DFT results

Formula; Space group; Theory; Remark; Formation energy [eV/atom]; experiment
ordered In0.5Ga0.5AlO3; R3, #146; PBE; doubtful: it includes the strain energy of another functional's geometry; -2.27; -
TlBGaAl2As5; R3m; r2SCAN; -; -0.16; -
ordered In0.5Al0.5N; I-42d, #122; r2SCAN; -; -0.87; -
WGeC2; P3m1, #156; PBE; -; 0.58; -
PbGeAs2; R3m, #160; PET-OMat-S (machine-learned potential); doubtful: it includes the strain energy of another functional's geometry; 0.08; -
Ag5CuIn2; Pmm2; PBE; -; -0.01; -
jadeite (NaAlSi2O6); -; PBEsol; -; -2.77; formation enthalpy -3027.8 kJ/mol, or -3.1381 eV/atom (jadeite, 298.15 K)
Al3Cu2; P-3m1, #164; MACE-MPA-0 (machine-learned potential); -; -0.17; -
antiperovskite Sc3AlC; Pm-3m; r2SCAN; doubtful: it includes the strain energy of another functional's geometry; -0.74; -
hexagonal YAlO3; P63/mmc; LDA; -; -3.61; YAlO3 (perovskite, Pnma): formation enthalpy -1813.4 kJ/mol (298 K)
ordered In0.5Ga0.5N; P3m1, #156; PBE; doubtful: it includes the strain energy of another functional's geometry; -0.21; -
TaOS; Cmmm; r2SCAN; -; -1.88; -